Q: What does HSE06 give for a (100)-oriented Ti$_4$Mo surface (I4/m) (t$_{film}$ = 10.7 Å) (remark: doubtful: it includes the strain energy of another functional's geometry)?
A: The surface energy is 2.54 J/m².

Task: estimate the r2SCAN result for a (110)-oriented Sr$_3$Ca$_4$Zn surface (P4/mmm) (t$_{film}$ = 11.0 Å).
Answer: work function 2.66 eV

Task: estimate the PBEsol result for Mg$_2$Si$_3$O$_8$ (C2/m).
Answer: bulk modulus 184 GPa

Q: What does LDA give for Ta$_3$WMn$_2$ (P4/mmm)?
A: The density of states within about 0.2 eV of the Fermi level is 0.624 states/eV per atom.